SrCa2N2(100) surface (Pbcn, No. 60) by r2SCAN+U -> surface formation energy 0.81 J m⁻²
Th2CoGe2(001) surface (C2/m, No. 12) by r²SCAN -> surface formation energy 0.99 J m⁻²
TiVO3(11-20) surface (R3c, No. 161) by r²SCAN -> surface formation energy 1.66 J m⁻²
lithium niobate-type zinc metagermanate(01-15) surface by r²SCAN -> surface formation energy 1.24 J m⁻²
MoRe2B(021) surface (Cmcm, No. 63) by r²SCAN -> surface formation energy 3.51 J m⁻²
KCdAlP2(001) surface (P2/m, No. 10) by r²SCAN -> surface formation energy 0.49 J m⁻²
Mo3Zn(210) surface (Pm-3n, No. 223) by r²SCAN -> surface formation energy 2.78 J m⁻²
MgInAlS4(001) surface (P4_122, No. 91) by r2SCAN+rVV10 (remark: may be polar) -> surface formation energy 0.87 J m⁻²
Lu2Co3Ga(10-10) surface (P6_3/mmc, No. 194) by r²SCAN -> surface formation energy 1.69 J m⁻²
Sr4SnSe2S3 (Imm2), (141) surface by r²SCAN -> surface formation energy 0.48 J m⁻²
La6TeO12 (R-3), (21-31) surface by r²SCAN -> surface formation energy 0.82 J m⁻²
Al23VTe14S22(010) surface (P1, No. 1) by r2SCAN+rVV10 -> surface formation energy 0.50 J m⁻²
MgZnSn2As4(211) surface (I-4, No. 82) by r2SCAN+rVV10 -> surface formation energy 0.81 J m⁻²
BaCaGa4O8(310) surface (Imm2, No. 44) by r²SCAN -> surface formation energy 1.23 J m⁻²
NaFe(CO3)(SeO3) (R3, No. 146), (01-12) face by r2SCAN+U+rVV10 -> surface formation energy 0.48 J m⁻²
ThZr2(11-21) surface (P6/mmm, No. 191) by r²SCAN (remark: perhaps lowered by a distortion) -> surface formation energy 1.59 J m⁻²
Dy4Be3Al3As9(20-21) surface (P-3m1, No. 164) by r²SCAN (remark: may be polar) -> surface formation energy 0.70 J m⁻²
(H3O)UO2(HSeO3)(SeO4) (P2_1/c, No. 14), (001) face by r2SCAN+D4 (remark: perhaps lowered by a distortion) -> surface formation energy 0.47 J m⁻²
pyrochlore Dy2Hf2O7(111) surface by r²SCAN -> surface formation energy 1.08 J m⁻²
Sr3LaAl2Ta2O12(110) surface (Pn-3m, No. 224) by r²SCAN -> surface formation energy 1.33 J m⁻²
SrSc8Mg23(001) surface (P4/mmm, No. 123) by r²SCAN -> surface formation energy 0.92 J m⁻²
MgZnTa4O12(100) surface (Cmmm, No. 65) by r²SCAN -> surface formation energy 0.99 J m⁻²
Mg4(SO4)3(SeO4) (P-4m2, No. 115), (110) face by r²SCAN -> surface formation energy 0.50 J m⁻²
CuBS2 (Pna21), (320) surface by r2SCAN+rVV10 -> surface formation energy 0.72 J m⁻²